Calculated properties

Crystal  Symmetry  Case  Functional  Remark  Result
ordered inverse spinel zinc orthostannate  #91  W interstitial defect  r²SCAN  the guest may have taken a host atom's site; this charge state isn't settled  Bader charge on W for defect charge state q = +6 3.13 e; Bader charge on W for defect charge state q = +5 2.82 e; Bader charge on W for defect charge state q = +4 2.44 e
orthorhombic antimony selenide  #62  W interstitial defect  r2SCAN+rVV10  -  Bader charge on W for defect charge state q = +6 1.45 e; Bader charge on W for defect charge state q = +5 1.39 e; Bader charge on W for defect charge state q = +4 1.30 e; Bader charge on W for defect charge state q = +3 1.17 e; Bader charge on W for defect charge state q = 0 0.94 e; Bader charge on W for defect charge state q = -1 0.91 e